Computed values

When SrMoF6 (P312) (+1.6% biaxial strain in the (11-20) plane) is calculated with HLE17, the highest spin moment of any atom is 1.790 μB.

When magnesium vanadium oxide (MgVO2) (C2/m) (+1% axial strain in the [100] direction) is calculated with WC, the highest spin moment of any atom is 1.954 μB.

We ran PBEsol+U on MoCs2OBr5 (I4mm) and found that its highest spin moment of any atom is 0.965 μB.

When CrGeF6 (R-3) is calculated with PBEsol+SOC, the highest spin moment of any atom is 3.509 μB and the highest atom-resolved orbital moment mL in absolute value is 0.037 μB.